B3LYP-D4/C-PCM with no outer waters gives [CrCl3(H2O)3](aq) (octahedral structure, 2S + 1 = 4) a shortest Cr–Cl bond length of 2.308 Å, a Cr–Cl bond length (max) of 2.334 Å, a minimum Cr–O(H2O) bond distance of 2.045 Å and a largest Cr–Ow bond distance of 2.090 Å. B3LYP-D4/C-PCM with no outer waters predicts that CrO2Cl2(OH)⁻ (aq) (singlet, trigonal-bipyramidal structure) has a shortest Cr–Cl bond length of 2.304 Å, a Cr–Cl bond length (max) of 2.403 Å, a Cr–oxo bond length of 1.569 Å and a Cr–O(hydroxide) bond distance of 1.830 Å.